Calculated properties

| formula | symmetry | case | functional | result |
|---|---|---|---|---|
| rhombohedral tin oxide Sn2O3 | R-3 | - | rev-vdW-DF2 | enthalpy of formation -1.59 eV atom⁻¹ |
| tetragonal ThMgPN | P4/nmm | - | the study of doping limits (r2SCAN, against HSE06's band edges) | Fermi-level limit for hole doping, measured upward from the top of the valence band 0.67 eV; CBM energy minus n-type Fermi-level pinning energy -0.12 eV |
| trigonal LiGdMg2Mo6O16 | P3m1 | - | r2SCAN+U | maximum local magnetic moment 6.84 μ_B; magnetisation μ_0M 0.00 T; min(E_non-FM) − E_FM -28 meV per magnetic atom |
| Rb2YPd5As2 | Cmcm | - | DFT (r2SCAN) | modulus of rigidity 14 GPa; Young's modulus of elasticity 36 GPa |
| orthorhombic intermetallic Na2ThIn2Pb3 | Imm2 | (001) facet | r2SCAN+rVV10 | specific surface energy 0.55 J/m2 |
| ThRu3 | Cmcm | - | DFT (r2SCAN) | area-weighted mean surface energy from the Wulff construction 1.47 J/m2; fractional area of the dominant set of symmetry-equivalent faces on the Wulff polyhedron 41 %; equilibrium morphology flatness 1.83; particle elongation (Gibbs–Wulff construction) 1.04; equilibrium morphology sphericity 0.86; E_f of a 5 nm nanoparticle 0.101 eV atom⁻¹ |
| RhHfTe | P4/nmm | - | DFT (r2SCAN) | density ρ 10.62 g/cc; decomposition energy (negative if stable) 248 meV/atom; cohesive energy E_c 5.38 eV atom⁻¹; DOS at the Fermi level 0.34 per eV per atom |
| hexagonal intermetallic Co3Ni | P63/mmc | - | DFT (r2SCAN) | V/N 10.6 Å^3/atom |